Computed values

Q: What does r2SCAN on HSE06 geometries give for Cl on Si's site in diamond cubic Si (Fd-3m) (charge +2, spin 1/2, about C2v symmetry, nucleus: Si with 3 Si at 2.33 to 2.35 Å and 1 Cl at 2.47 Å, 4.42 Å from the atom with the most spin, mean of 2 alike) (remark: the isotropic part lacks core polarization)?
A: The ²⁹Si isotropic hyperfine coupling constant is -24.1 MHz and the ²⁹Si dipolar hyperfine coupling T (A∥ = a_iso + 2T) is -9.13 MHz.

Task: estimate the hybrid DFT (HSE06) result for a silicon–carbon divacancy in zinc-blende SiC (3C polytype, charge -1, spin 1/2, about Cs symmetry, nucleus: Si with 4 C at 1.83 to 1.91 Å, 1.83 Å from the atom with the most spin, mean of 2 alike) (remark: the isotropic part lacks core polarization).
Answer: ²⁹Si isotropic hyperfine coupling constant 30.3 MHz and ²⁹Si dipolar hyperfine coupling T (A∥ = a_iso + 2T) 0.97 MHz